Simulation summary

dissociative attachment of a free electron to CF4 (gas phase, products CF3⁻ and F)
functional: PBE0-D3(BJ)//ωB97X-D3(BJ)
remark: not checked against measurements
thermochemical onset at 0 K: 3.90 eV